Computed values

| Formula | Space group | System | Functional | Remark | Result |
|---|---|---|---|---|---|
| theta-Al2O3 | C2/m | oxygen vacancy (VO), on the O site with 3 Al neighbours at a mean 1.79 Å, net spin 0 μB at charge 0 and 1 μB at charge -1 | DD-r2SCAN | - | transition level above valence band (0/-1) 7.74 eV; transition level below conduction band (0/-1) 0.91 eV |
| HfO4Zr | Pc | oxygen vacancy adjacent to a silicon dopant on a hafnium site (VO–SiHf), on the O site with 2 Hf + 2 Zr neighbours at a mean 2.19 Å, net spin 1 μB at charge +1 and 0 μB at charge 0, in a metastable form at charge 0 | DD-r2SCAN | one charge is never the lowest (negative U) | transition level above valence band (+1/0) 4.63 eV; transition level below conduction band (+1/0) 1.71 eV |
| Dy2O3 | Ia-3 | Ce on Dy's site, on the 8a site with 6 O neighbours at a mean 2.28 Å | r2SCAN with HSE06 band edges | less sure for a partly filled d or f shell; the host's gap may be too narrow; not checked against measurements | transition level above valence band (+1/0) 3.42 eV; transition level below conduction band (+1/0) 2.03 eV |
| monoclinic HfO2 | P21/c | F on O's site next to Lu on Hf's site, on the O site with 3 Hf neighbours at a mean 2.08 Å, net spin 0 μB at charge 0 and 1 μB at charge -1 | DD-r2SCAN | depends on the cell's size | transition level above valence band (0/-1) 6.18 eV; transition level below conduction band (0/-1) 0.40 eV |
| MgSe2Zn | P-4m2 | tantalum dopant on a zinc site (TaZn), an ordered alloy | G₀W₀@r2SCAN + r2SCAN+rVV10 relaxation energies | spin-orbit coupling matters here, and is left out; less sure for a partly filled d or f shell; an unsure finite-size correction; the host's gap may be too narrow; not converged with the cell's size; not checked against measurements | transition level above valence band (+3/+2) 0.94 eV |
| anatase (O2Ti) | - | titanium vacancy (VTi), net spin 1 μB at charge -1 and 0 μB at charge -2, in a metastable form at charge -1 | DD-r2SCAN | one charge is never the lowest (negative U) | transition level above valence band (-1/-2) 1.96 eV; transition level below conduction band (-1/-2) 2.01 eV |
| zinc blende SZn | - | lithium interstitial (Li_i) | DD-RSH-CAM + a hydrogenic model with r2SCAN's band mass | a lower state may be missing; this method missed its lab check | transition level above valence band (+1/0) 4.06 eV; transition level below conduction band (+1/0) 0.04 eV |
| AlGa3P4 | P-43m | antimony dopant on an aluminum site (SbAl), an ordered alloy | hybrid DFT (HSE06) | - | transition level above valence band (+2/+1) 1.23 eV; transition level below conduction band (+2/+1) 1.06 eV; transition level above valence band (+1/0) 1.57 eV; transition level below conduction band (+1/0) 0.71 eV |